Computed values

crystal, symmetry, case, theory, result
Ca1 O1 S1 Zn1, "P6_3mc, hexagonal", nitrogen-for-oxygen substitution, "r2SCAN, against HSE06's band edges", "defect's donor level, below the conduction-band bottom 3.49 eV; defect's deepest level, from the nearer band edge 1.85 eV; defect's acceptor level, above the valence-band top 1.85 eV; defect's classical barrier to capture 0.93 eV; peak energy of the acceptor's emission 1.54 eV"
La3 O6 Sn1, "R-3, rhombohedral", indium-for-tin substitution, "r2SCAN, against HSE06's band edges", "defect's donor level, below the conduction-band bottom 1.51 eV; defect's acceptor level, above the valence-band top 1.80 eV; defect's deepest level, from the nearer band edge 1.51 eV"